r²SCAN+rVV10 run on Zr3As (space group P42/n), (210) surface finished: work function = 3.30 eV
DFT (r2SCAN) run on magnesium indium chromium oxide (MgInCrO4) (space group Imma, No. 74), neutral point defect Va_Cr, Cr-rich chemical potentials finished: formation energy = 6.88 eV
hybrid DFT (HSE06) run on cesium neodymium sulfide (CsNdS2) (space group P6_3/mmc, No. 194) (remark: 4f levels left out) finished: calculated band gap = 3.07 eV
r²SCAN+rVV10 run on intermetallic NaEu2Zn (space group P4/mmm, No. 123) finished: density = 5.01 g/cm³, energy above competing phases = 41 meV/atom, cohesive energy = 2.01 eV/atom, states at Fermi level = 0.73 per eV per atom
G0W0 with spin-orbit coupling run on indium tungsten oxide (In6WO12) (space group R-3, No. 148) finished: calculated band gap = 3.76 eV
the study of adsorption in HSE06+D4 (starting from r²SCAN's structures) run on LiAg3Au3 (space group Cmmm), (010) surface (remark: on one of two sides that nearly tie) finished: adsorption energy of COOH by HSE06+D4 = -0.12 eV, adsorption energy of COOH less that of HCOO by HSE06+D4 = 0.987 eV
DFT (r2SCAN) run on HfMn6GaGe5 (space group P6mm) finished: bulk modulus = 144 GPa
hybrid DFT (HSE06) run on sodium aluminum oxide (NaAlO2) (space group Pna2_1, No. 33) finished: calculated band gap = 5.75 eV
DFT (r2SCAN) run on Th2Au2Hg (space group P4/mbm) finished: net magnetic moment = 0.00 μB/atom
r²SCAN+rVV10 run on barium lanthanum gallium oxide (Ba5La3Ga4O16) (space group P1, No. 1) finished: elongation of the equilibrium shape = 1.02, flatness of the equilibrium shape = 1.109, share of the equilibrium shape on its main form of face = 14 %, mean surface energy of the equilibrium shape = 1.06 J/m², formation energy of a 5 nm particle = -2.766 eV per atom, sphericity of the equilibrium shape = 0.95
r²SCAN, against HSE06's band edges run on ordered Mg0.75Cd0.25S (space group P-43m, No. 215), point defect As_S finished: defect's donor level, below the conduction-band bottom = 2.72 eV, defect's acceptor level, above the valence-band top = 1.89 eV, defect's deepest level, from the nearer band edge = 1.88 eV, peak of the defect's emission = 1.40 eV, defect's classical barrier to capture = 0.99 eV
r²SCAN+rVV10 run on double perovskite WZnBa2O6, (100) face finished: surface energy = 1.40 J/m2
hybrid DFT (HSE06) run on magnesium indium sulfide (Mg2In2S5) (space group P-3m1, No. 164) finished: volume = 23.5 Å³/atom
DFT (r2SCAN) run on SrTiB2O6 (space group R-3, No. 148) finished: net magnetic moment = 0.00 μB/atom
DD-r²SCANH with spin-orbit coupling run on n = 2 Ruddlesden–Popper Ti2Sr3O7 finished: excess of the least direct gap over the band gap by DD-r2SCANH = 0.26 eV
hybrid DFT (HSE06) run on pyrite PtP2 finished: calculated least direct gap = 2.12 eV
DFT (r2SCAN) run on terbium iron carbide (Tb2FeC4) (space group Ibam, No. 72) finished: bulk modulus = 152 GPa
r²SCAN with spin-orbit coupling run on AgInTeSe (space group I212121) finished: overall share of the valence edge's spins on one axis in r2SCAN = 91 %, spin splitting at the conduction edge in r2SCAN = 0.000 meV, linear coefficient of the conduction edge's spin splitting in r2SCAN = 0.11 eV Å, share of Rashba's pattern in the conduction edge's spins in r2SCAN = 0.00 %, share of the conduction edge's spins on one axis in r2SCAN = 73 %, overall share of the conduction edge's spins on one axis in r2SCAN = 73 %
DFT (r2SCAN) run on monoclinic double perovskite NbScSr2O6 finished: density = 5.19 g/cm³, cohesive energy = 6.53 eV/atom
r²SCAN+rVV10 run on intermetallic Ag7Sn (space group Fm-3m, No. 225) finished: volume = 17.6 Å³/atom
r²SCAN with the RPA's correction run on indium gallium nitride (InGa2N3) (space group Cmc2_1, No. 36), neutral point defect Va_N finished: energy of a vacancy of N with the RPA's correction = 2.43 eV
r²SCAN+rVV10 run on alpha-Hf, (10-11) face finished: work function = 4.06 eV; vs experiment: Hf (hcp, P63/mmc): work function = 3.9 eV (photoemission)
DFT (r2SCAN) run on Mg3CdSe4 (space group Pmn21) finished: density = 3.87 g/cm³, energy above competing phases = 1 meV/atom, cohesive energy = 3.33 eV/atom
hybrid DFT (HSE06) run on bismuth magnesium iron oxide (BiMg2FeO6) (space group R3, No. 146) finished: calculated least direct gap = 2.53 eV, calculated band gap with spin-orbit coupling = 2.55 eV